{"formula": "intermetallic HfAuAl", "sg": "F4̄3m, #216", "case": "neutral Al-on-Au antisite defect, 48-atom cell", "xc": "r2SCAN", "remark": "doubtful: the moment doesn't fit the electron count, so bands are partly filled on this k-mesh", "net spin magnetisation per cell [μ_B]": 1.249, "highest spin moment of any atom [μ_B]": 0.080}
{"formula": "SnGe2SiSeS7", "sg": "P1", "xc": "LAK", "remark": "doubtful: it includes the strain energy of another functional's geometry", "ΔEf [eV per atom]": -0.52}
{"formula": "intermetallic Sc₅Ni₄Zn(1 1 0)", "sg": "P4/mmm, #123", "case": "8.9 Å film", "xc": "r2SCAN", "workfunction [eV]": 3.57}
{"formula": "intermetallic ScPt₂Zn₂Ga₂(0001)", "sg": "R3̄m, #166", "case": "13.8 Å film", "xc": "r2SCAN", "workfunction [eV]": 4.03}
{"formula": "intermetallic Ta₂Ni₃(1 1 0)", "sg": "P4/nmm, #129", "case": "6.6 Å film", "xc": "optPBE-vdW", "density of electronic states g(E) within roughly 0.2 eV on either side of the Fermi level [states/eV per atom]": 0.679}
{"formula": "vanadium molybdenum silicide (V₃Mo₃Si₂)", "sg": "R32, #155", "case": "(101̄0) surface plane, 7.8 Å film", "xc": "r²SCAN+D3(BJ)", "workfunction [eV]": 4.13}
{"formula": "intermetallic Mg₇YZn₅", "sg": "C2, #5", "case": "Ga incorporated on the Zn sublattice (12-fold site), 1 in 10", "xc": "HSE06", "density of electronic states g(E) within roughly 0.4 eV on either side of the Fermi level [states/eV per atom]": 0.261}
{"formula": "Cs₂SbOF₅(1 0 0)", "sg": "I4mm, #107", "case": "6.3 Å film", "xc": "r2SCAN", "CBM depth below vacuum [eV]": 2.10}
{"formula": "In₄P₂AsSb", "sg": "P3m1, #156", "xc": "WC", "calculated E_LUMO − E_HOMO [eV]": 0.000}
{"formula": "yttrium scandium telluride (YSc₂Te₄)", "sg": "C2/m, #12", "case": "(0 0 1) surface plane, 6.4 Å film", "xc": "HSE03", "remark": "doubtful: it includes the strain energy of another functional's geometry", "surface energy γ [J/m²]": 0.89}
{"formula": "tin platinum sulfide (Sn₂PtS₆)", "sg": "R3̄, #148", "xc": "sX-LDA", "calculated lowest direct bandgap [eV]": 2.331, "hole eff. mass (directional harmonic avg.) [m_0]": 0.758}
{"formula": "Zn₂OS", "sg": "I4̄2d, #122", "xc": "HSE06", "lattice parameter a [Å]": 4.998, "lattice parameter c [Å]": 9.896, "mass density [g/cc]": 4.806, "average nearest-neighbor distance ⟨dNN⟩ [Å]": 2.088, "minimum distance between any two atoms [Å]": 2.007}
{"formula": "gallium tantalum oxide (GaTaO₄)", "sg": "I4₁md, #109", "case": "W incorporated on the Ta sublattice, 1 in 8", "xc": "r2SCAN", "remark": "doubtful: the result may have an error that comes from the set-up or the analysis", "highest spin moment of any atom [μ_B]": 0.508}
{"formula": "actinium gallium fluoride (AcGaF₆)", "sg": "R3̄m, #166", "case": "(112̄0) surface plane, 7.1 Å film", "xc": "HSE06", "VBM depth below vacuum [eV]": 10.76}
{"formula": "CoC₄N₂H₈O₄", "sg": "C2/m, #12", "case": "freestanding sheet, 1 layer", "xc": "rVV10", "net spin moment [μ_B/atom]": 0.16}
{"formula": "niobium silicide (Nb₅Si₄)", "sg": "P6₃/mcm, #193", "case": "neutral missing Si atom (8-fold site), 36-atom cell", "xc": "r2SCAN", "density of electronic states g(E) within roughly 0.4 eV on either side of the Fermi level [states/eV per atom]": 0.468}
{"formula": "CoPdNi3", "sg": "Cm", "xc": "EAM (force field)", "remark": "without LO-TO splitting", "highest phonon wavenumber at q = 0 (without LO–TO splitting) [cm-1]": 277}
{"formula": "BaTaRhO6", "sg": "P312", "case": "(11-20) surface, 7.9 Å film", "xc": "LDA", "highest spin moment of any atom [μ_B]": 0.385}
{"formula": "TaNbMo4P6", "sg": "P-6m2", "case": "neutral Mo vacancy (site 1 of 2), 48-atom cell, from the pure elements", "xc": "SevenNet-l3i5 (machine-learned potential)", "energy of formation [eV]": 1.56}
{"formula": "intermetallic FeCuPd₈Pt", "sg": "Cm, #8", "xc": "MACE-MPA-0 (machine-learned potential)", "modulus of rigidity (Hill average) [GPa]": 59.96, "Young's modulus (Voigt–Reuss–Hill average) [GPa]": 160.7, "largest normal-mode wavenumber at the simulation cell's Brillouin-zone center [cm-1]": 202.3, "mixing energy relative to Fe₂Pd₈Pt and Cu₂Pd₈Pt in the C2/m structure [meV/atom]": -7.719, "νH": 0.340, "vL (polycrystal) [km/s]": 4.573}
{"formula": "intermetallic V₂MoMn", "sg": "Pmma, #51", "xc": "PET-OMat-S (machine-learned potential)", "bulk elastic modulus [GPa]": 217}
{"formula": "intermetallic Nb₈Ir(1 0 0)", "sg": "I4/mmm, #139", "case": "4.8 Å film", "xc": "PBEsol", "density of electronic states g(E) within roughly 0.2 eV on either side of the Fermi level [states/eV per atom]": 1.065}
{"formula": "SbAlTe₃(0 0 1)", "sg": "P1̄, #2", "case": "21.5 Å film", "xc": "r2SCAN", "VBM depth below vacuum [eV]": 4.39}
{"formula": "Hf₈C₅N₃", "sg": "R3̄m, #166", "case": "neutral missing C atom (site 1 of 3), 32-atom cell", "xc": "PBEsol", "density of electronic states g(E) within roughly 0.4 eV on either side of the Fermi level [states/eV per atom]": 0.230}
{"formula": "titanium vanadium oxide (Ti₄VO₈)", "sg": "C2/m, #12", "case": "neutral missing Ti atom (site 1 of 3), 26-atom cell", "xc": "GAM", "density of electronic states g(E) within roughly 0.4 eV on either side of the Fermi level [states/eV per atom]": 0.417, "spin polarization ratio near the Fermi energy [%]": 55.49, "highest spin moment of any atom [μ_B]": 1.694}
{"formula": "ordered GaSe₀.₇₅S₀.₂₅", "sg": "Cm, #8", "case": "freestanding sheet, 2 layers", "xc": "HSE06@PBE", "remark": "doubtful", "CBM depth below vacuum [eV]": 3.62}
{"formula": "tantalum nickel aluminum germanide (TaNi₂Al₂Ge)", "sg": "I4/mmm, #139", "xc": "HSEsol", "calculated electronic band gap [eV]": 0.00}
{"formula": "zirconium tantalum platinum selenide (ZrTa₂Pt₂Se₁₀)", "sg": "P3m1, #156", "case": "neutral missing Ta atom (site 2 of 2), 45-atom cell", "xc": "r²SCAN+D3(BJ)", "average outward displacement of the defect's nearest neighbors [Å]": -0.037, "largest host-atom relaxation distance [Å]": 0.299}
{"formula": "hafnium zirconium titanium sulfide (Hf₂ZrTiS₈)", "sg": "P3m1, #156", "case": "neutral missing Hf atom (site 1 of 2), 36-atom cell", "xc": "LDA", "calculated largest energy gap near the Fermi level [eV]": 0.346, "calculated E_LUMO − E_HOMO [eV]": 0.346}
{"formula": "CuNi3Sn2Sb", "sg": "Cm", "case": "(010) surface, 6.0 Å film", "xc": "HSE06", "workfunction [eV]": 4.50}
{"formula": "intermetallic FeGa₃", "sg": "P4₂/mnm, #136", "case": "Na incorporated on the Fe sublattice, 1 in 8", "xc": "r²SCAN+rVV10", "remark": "doubtful", "substitution energy [eV]": 3.70}
{"formula": "PdAu9Ag2", "sg": "P4/mmm", "case": "neutral Au vacancy (site 3 of 4), 24-atom cell", "xc": "HSE06", "density of electronic states g(E) within roughly 0.4 eV on either side of the Fermi level [states/eV per atom]": 0.237}